Simulation summary

WSTe, neutral W vacancy (12-fold site) in a sheet, 36-atom supercell, elemental reference states / r2SCAN / defect formation enthalpy ΔHf 3.97 eV
Zr4IrGa in I422, neutral interstitial B atom, supercell of 24 atoms / r2SCAN / density of states within about 0.4 eV of the Fermi energy 0.930 states/eV per atom
MgPd3Cu2, (10-10) film, about 7 Å thick ({211} on the underlying cubic axes), with Ni for the outermost Cu / r2SCAN (remark: doubtful: the cell isn't fully relaxed) / magnetic moment per atom 0.23 μ_B/atom
AgInSnTe4 in I-4, Nb substituting for Sn, 1 in 5 / PBEsol / total spin magnetic moment of the cell 1 μ_B / max. atomic spin moment ms 0.573 μ_B